First-principles data

* AlN, strontium-on-aluminum substitution, charge +2, spin 3/2, about Cs symmetry, nucleus: N with 4 Al at 1.85 to 1.91 Å, 2.78 Å from the atom with the most spin, mean of 2 alike: r2SCAN on HSE06 geometries (remark: the ground state is unsure; in a test radical the isotropic part was over 25% off the all-electron value) ¹⁴N isotropic hyperfine coupling constant 1.76 MHz, ¹⁴N anisotropic hyperfine constant b (A∥ = a + 2b) 1.23 MHz
* GaN, nitrogen-on-gallium antisite defect, charge -2, spin 1, about C1 symmetry, nucleus: N with 1 N at 1.27 Å and 1 Ga at 1.91 Å, part of the defect and with the most spin: HSE06 (remark: the state is in doubt; the ground state is unsure) ¹⁴N isotropic hyperfine coupling constant 35.0 MHz, ¹⁴N anisotropic hyperfine constant b (A∥ = a + 2b) -14.9 MHz, ¹⁴N quadrupole coupling constant e²qQ/h -0.69 MHz, nuclear quadrupole coupling asymmetry η 0.09, net spin within the atom's Voronoi cell 1.049 electrons, atomic s spin population ρ_s (PAW sphere) 0.036 electrons